DFT results

interstitial Cl inside the layer in free-standing monolayer ZrNCl (β) was studied in dielectric-dependent range-separated hybrid r2SCAN (remark: the same atoms are lower as another defect; its charges may be different centres; such values missed their lab check), where its ε(-/0) − Ev equals 2.99 eV, its Ec − ε(-/0) equals 0.89 eV and its CTL (0/-1) w.r.t. vacuum equals -4.97 eV.
Within r2SCAN ΔSCF on r2SCAN+rVV10 geometries, a surface Si atom (bonded to 3 N, and to N of the adsorbate; 0.2 Å below the adsorbate-free surface's top heavy atom; one of 2 alike) beside intact adsorbed Ta(NtBu)(NEt2)3 on β-Si3N4 (0001) surface without adsorbates (surface concentration Γ = 0.67 nm⁻²) (remark: its lab check passed, but had no case like this; the surface is metastable, as it has a lower form) is found to have an EB(Si 2p3/2) (adsorbate-free surface E_vac = 0, calibrated to one experimental line) of 106.73 eV, a binding energy offset of the silicon 2p3/2 photoemission peak from the substrate's own peak of -0.08 eV, a Si 2p3/2 XPS shift due to initial-state effects, measured from the substrate's own peak of 0.08 eV and a Si 2p3/2 final-state shift vs. the substrate line of -0.16 eV.
An O atom (neighbours Ga at 1.87 Å (which has 4 O), Ga at 1.93 Å (4 O), Zn at 1.97 Å (3 O), Ga at 2.19 Å (5 O); 3.08 Å from the defect) at interstitial H (charge -1; as H on metal; nearest metals Zn at 1.6 Å, Zn at 2.2 Å, Zn at 2.4 Å, Zn at 2.8 Å and Ga at 2.8 Å) in amorphous Ga-Zn mixed oxide with a molar Ga-to-Zn ratio of 1:1 was studied in r2SCAN (remark: not checked against measurements; a learned potential made the glass; usually not the lowest form at this charge; includes a lasting rearrangement of the glass; without the cell's charged background, about 0.2 eV higher per unit of positive charge; with the core hole its sign may differ), where its initial-state O 1s core-level shift (CLS) from the mean O binding energy in the defect-free film equals 0.58 eV and its ΔEB(O 1s, initial state) with respect to the same site in the defect-free cell equals 0.68 eV.
Within RPBE//r2SCAN+rVV10, the reaction 1/2 N2(g) → N(surface) on initially bare W(110), after adsorbing 14.2 N per nm² (0.85 nm² cell) (remark: r2SCAN+rVV10 missed its lab check; a rebuilt layer, which a real surface needn't reach) is found to have an average ΔE of reaction over the coverage range from zero to the present coverage of -0.92 eV and an average reaction energy from 10.6 per nm² to this coverage of -0.14 eV.
the formation of [Au(C2H4NO2)2]⁺ from [Au(C2H5NO2)(OH)(H2O)2]²⁺ and C2H4NO2⁻ with release of 3 H2O in aqueous solution (ligand, in any protonation state: glycinate) was studied in PBE0-D3(BJ)/SMD//B3LYP-D4 with no outer waters (remark: the same calculation in ωB97M-V/SMD missed its lab check; the method's mean absolute error on like measurements is 10.0 log units), where its base-10 logarithm of the binding constant K at 25 °C equals 37.5.
Within PBEsol on HSE06 geometries, the Cr_Al defect in alpha-Al2O3 (charge -1, spin 2, about C1 symmetry, nucleus: O with 3 Al at 1.79 to 1.91 Å and 1 Cr at 2.04 Å, 2.04 Å from the atom with the most spin) is found to have a ¹⁷O A_iso of -7.75 MHz, a ¹⁷O anisotropic HFCC A_aniso (A∥ = A_iso + 2A_aniso) of -0.88 MHz, a ¹⁷O CQ of 2.16 MHz and a net unpaired spin inside the atomic Voronoi polyhedron of 0.085 electrons.
V_Y-Hf_Y in C-type Y2O3 (charge -1, spin 1/2, on the Y site with 6 O at a mean 2.28 Å and the Y site with 6 O at a mean 2.28 Å, about C1 symmetry, nucleus: Hf with 6 O at 1.98 to 2.27 Å, part of the defect, 5.67 Å from the atom with the most spin) was studied in HSE06 (remark: this charge is never the stable one; the isotropic part lacks core polarization), where its ¹⁷⁷Hf A-tensor eigenvalue of smallest magnitude equals 0.03 MHz, its principal component of A(¹⁷⁷Hf) with the second-largest magnitude equals -0.04 MHz and its ¹⁷⁷Hf principal hyperfine coupling constant (largest in magnitude) equals -0.05 MHz.
Within r2SCAN+rVV10, the band of the Si-O stretch of O bonded to B and Si (mixed with the bend of OH bonded to Si; motion of the slab's own bonds; one mode per cell) at the reacting site after the step O-H* + BCl3 → O-BCl2* + HCl on α-cristobalite SiO2(101) with 4.9 single silanols per nm² (1.6 nm² cell) (remark: not checked against measurements; the product may have lower forms) is found to have an IR band intensity per simulation cell (electric field along the surface normal) of 140 km/mol.
Within PBEsol, the band of the bend of OH bonded to two Hf (the lower in wavenumber of 2 such; 3 modes per cell) at the reacting site before the step O-H* + TiCl4 → O-TiCl3* + HCl on hydroxylated monoclinic HfO2(-111), with 2.3 terminal OH and 2.3 bridging OH per nm² (1.3 nm² cell) (remark: such values missed their lab check in r2SCAN+rVV10) is found to have an ω_harm (intensity-weighted mean) of 1012 1/cm.
the elementary step NbBr5* → NbBr4* + Br* on the Si termination of NbSi2(10-12) at 5.2 nm⁻² I precoverage (lateral cell area: 1.53 nm²) was studied in harmonic transition-state theory on optB88-vdW//rev-vdW-DF2 (remark: the same calculation in rev-vdW-DF2 missed its lab check on clean surfaces' barriers; the saddle has no imaginary mode on a rigid slab; the surface itself rearranges; the layer rearranges into a higher form than its reference, and a lower one may exist; may be too fast, as any rise to the separated fragments isn't counted), where its common logarithm of the reaction probability per surface collision from the gas phase at 300 °C, layer blocking not included equals -11.6.
an H interstitial near the SiO2/GaN(1-100) interface (on the a-SiO2 side, 2.9 Å from interface 2, bonds: 1 O at charge +1, 2 Ga at charge -1) was studied in HSE06 (remark: one site in one model; its depth differs with its charge; this method missed its lab check), where its spacing of the (q/q−1) and (q+1/q) charge transition levels, U_eff = ε(q/q−1) − ε(q+1/q), at q = 0 equals -2.54 eV.
Ge dissolved in tantalum nitride Ta2N [P-31m] (chemical potentials bounded by the elemental phases or spontaneous vacancy formation, competing compounds not considered) was studied in optB86b-vdW on r2SCAN geometries (remark: the same calculation in r2SCAN missed its lab check), where its activation energy for Ta-vacancy-mediated diffusion at equilibrium under Ta-rich conditions, referenced to the most stable site equals 5.48 eV and its equilibrium activation energy Q for diffusion via Ta vacancies in the N-rich limit, measured from its lowest-energy site equals 3.83 eV.
The N_O defect in hexagonal La2O3 (total magnetic moment 1 μB for q = +6 and 0 μB for q = +5, metastable configuration at q = +5) was studied in HISS (remark: it has rearranged away from the named sites; one charge is never the lowest (negative U); an unsure charge correction; the host also self-traps holes; such barriers missed their lab check, and real ones can be far lower), where its hole capture barrier Eb (classical, CCD, initial charge state q = +5) equals 0.09 eV and its ΔEb for h⁺ capture (Marcus), initial charge state +5 equals 0.10 eV.
Ga on Ta's site in Ta [Im-3m] was studied in r2SCAN, where its Ga Bader charge equals -0.77 e, its atomic magnetic moment of gallium equals 0 μ_B, its relaxation volume equals -2.6 Å^3 and its closest Ga-Ta contact equals 2.88 angstrom.
H_i-Zn_Ga in 3C-GaP (charge -1, spin 1/2, about Cs symmetry, nucleus: H with 1 P at 1.51 Å, part of the defect, 4.08 Å from the atom with the most spin) was studied in HSE06 (remark: this charge is never the stable one), where its isotropic hyperfine constant a of the ¹H nucleus equals 405 MHz, its T(¹H) (A∥ = A_iso + 2T) equals 0.62 MHz, its net unpaired spin inside the atomic Voronoi polyhedron equals 0.206 electrons, its s-orbital spin population in the atom's PAW sphere equals 0.104 electrons and its site-projected net spin of p character (PAW sphere) equals -0.001 electrons.
The reaction HI(g) → I(surface) + 1/2 H2(g) on clean CoSi2(111) (Si-Co-Si trilayer at the surface) after uptake of 3.6 I/nm² (A = 1.10 nm² per surface cell) was studied in r2SCAN+rVV10 (remark: not checked against measurements), where its average ΔE of reaction over the coverage range from zero to the present coverage equals -1.61 eV.
Within PW6B95-D3(BJ)//ωB97X-D3(BJ), the product complex for the gas-phase ligand-exchange reaction ReCl5 + SiH2Cl2 → ReHCl4 + SiHCl3 (triplet spin state) (remark: not checked against measurements; strong spin-orbit coupling is left out) is found to have a ΔH(298 K) relative to separated reactants of -39.9 kJ mol⁻¹.
Within r2SCAN, Fe_Ga-Ca_Ga in β-Ga2O3 (ground-state configuration in each charge state) (remark: the supercell may bias an open shell's anisotropy; not checked against measurements) is found to have a dE_f/dε for biaxial strain in the (001) plane, tension positive, q = 0 of -217 meV/% and a strain derivative of the defect formation energy under uniaxial tension along [100], charge state 0 of -76 meV/%.
Within r2SCAN, O substituting for N near the interface of Al2O3 on GaN(0001) (6.1 Å into GaN from interface 2, N-polarity (000-1) face of GaN touching Al2O3, 4 bonds to Ga) (remark: one site in one model; shallow levels aren't counted) is found to have a charge state stable throughout the band gap of GaN of 1 e.
inward diffusion of H at the ferromagnetic Co(0001) surface (the most weakly bound atom of an adsorbed layer of 10.5 H atoms/nm² (5 per cell), with the others left on the surface, from its most stable site on the surface to that up to 2.15 Å deep, no tunneling) was studied in BEEF-vdW + harmonic transition-state theory on rescaled rev-vdW-DF2 geometries and vibrations (remark: not checked against measurements), where its log₁₀ rate constant (s⁻¹) at 200 °C equals 4.5, its log₁₀ rate constant (s⁻¹) at 300 °C equals 6.0 and its log₁₀ rate constant (s⁻¹) at 400 °C equals 7.1.
an adlayer of atomic O on Al-terminated D023-ZrAl3(110) (1.47 nm² cell) was studied in RPBE//rev-vdW-DF2 (remark: not checked against measurements; lies above a mixture of thinner and denser layers in rev-vdW-DF2), where its mean reaction energy per adsorbate for forming the adlayer from O2(g), at 4.1 nm⁻² equals -3.85 eV and its mean reaction energy per adsorbate for forming the adlayer from O2(g), at 6.1 nm⁻² equals -3.85 eV.
V_C-Sc_Si in 4H-SiC (4H polytype, charge -2, spin 1/2, on the hexagonal site of C and the quasi-cubic site of Si, about Cs symmetry, nucleus: Si with 4 C at 1.87 to 1.89 Å, 5.83 Å from the atom with the most spin, mean of 2 alike) was studied in HSE06 (remark: rough, as it's sensitive to the k-mesh; the isotropic part lacks core polarization), where its isotropic hyperfine interaction with the ²⁹Si nucleus equals -9.55 MHz and its ²⁹Si anisotropic HFCC A_aniso (A∥ = A_iso + 2A_aniso) equals -0.37 MHz.
An O atom (bonded to 1 In, 1 Ga and 2 Zn; 2.95 Å from the defect) at an O vacancy holding one H (charge -1; as H on metal; the missing O was bonded to 2 In and 1 Ga; nearest metals Zn at 1.6 Å, Ga at 1.7 Å, In at 2.3 Å, In at 2.5 Å and In at 3.7 Å) in amorphous oxide with a metal composition of In:Ga:Zn = 1:2:1 was studied in LAK on r2SCAN geometries (remark: such values missed their lab check; a learned potential made the glass; metals trap two of the electrons, and in HSE06 such forms are almost never as stable as charge +1), where its C_Q (e²qQ/h) of ¹⁷O equals 2.71 MHz.
the splitting of surface-bound SiH3CH3 into adsorbed SiH2CH3 and one hydrogen adatom on the silicon-terminated (112) face of tetragonal WSi2 precovered with 18.5 tungsten atoms per square nanometer (lateral cell area: 1.24 nm²) was studied in r2SCAN+rVV10//rev-vdW-DF2 (remark: not checked against measurements; an adsorbed state may be short-lived; it may split as it lands; the layer is metastable), where its surface reaction energy ΔE, each adsorbate in its own cell equals -1.39 eV.